Calculated properties

Task: estimate the vdW-DF-C09 result for the (11-20) surface plane of Ir2RhCo3 (space group P3m1) (film 7.9 angstroms in thickness) (remark: doubtful: it includes the strain energy of another functional's geometry).
Answer: γ_surf 3.26 J m⁻²

Q: What does DFT-HSE06 give for the (001) surface plane of YPd2Ga (space group Pnma) (film 8.3 angstroms in thickness) (remark: doubtful: it includes the strain energy of another functional's geometry)?
A: The γ_surf is 1.36 J m⁻².

Q: What does DFT-r2SCAN give for the (100) surface plane of Fe2ZnAl (space group I-4m2) (film 5.4 angstroms in thickness)?
A: The γ_surf is 1.98 J m⁻².

Q: What does DFT (LDA) give for the (10-10) surface plane of Sc3AgAl3Ge2 (space group P-62m) (film 11.7 angstroms in thickness) (remark: doubtful: it includes the strain energy of another functional's geometry)?
A: The γ_surf is 1.38 J m⁻².

Task: estimate the DFT-r2SCAN result for the (110) surface plane of Rh2ZnGe (space group P4/mmm) (film 4.2 angstroms in thickness).
Answer: γ_surf 1.47 J m⁻²

Q: What does DFT-HSE06 give for the (001) surface of CaMn4Ge6 (space group I-42m) (13.1 Å film) (remark: doubtful: it includes the strain energy of another functional's geometry)?
A: The γ_surf is 0.76 J m⁻².

Task: estimate the DFT-r2SCAN result for the (010) surface plane of orthorhombic Cu2GeSe3 (space group Imm2) (film 11.7 angstroms in thickness).
Answer: γ_surf 0.32 J m⁻²

Task: estimate the PET-OMat-S (machine-learned potential) result for the (001) surface plane of Pb2CdTe3 (space group Immm) (film 6.6 angstroms in thickness).
Answer: γ_surf 0.40 J m⁻²

Task: estimate the DFT-PBEsol result for the (100) surface plane of GaAlN2 (space group Pca21) (film 5.4 angstroms in thickness).
Answer: γ_surf 1.90 J m⁻²

Task: estimate the PET-OMat-S (machine-learned potential) result for the (110) surface plane of LaScAl2 (space group P4/mmm) (film 12.5 angstroms in thickness).
Answer: γ_surf 1.00 J m⁻²

Task: estimate the vdW-DF3-opt2 result for the (010) surface plane of RbH2OF (space group Pnma) (film 8.3 angstroms in thickness) (remark: doubtful: it includes the strain energy of another functional's geometry).
Answer: γ_surf 0.34 J m⁻²

Q: What does PET-OMat-S (machine-learned potential) give for the (11-20) surface plane of Mn2SnF6 (space group P-31m) (film 11.1 angstroms in thickness)?
A: The γ_surf is 0.32 J m⁻².